Task: estimate the r²SCAN+rVV10 result for a C atom (bonded to N and 3 C; one of 2 alike) of intact adsorbed W(NtBu)2(NMe2)2 on clean MgO(100) surface (coverage 0.57 per nm²).
Answer: C-N bond distance 1.44 angstrom, internuclear distance of the carbon-carbon bond 1.54 angstrom and height above the topmost non-hydrogen atom of the adsorbate-free surface 5.6 angstrom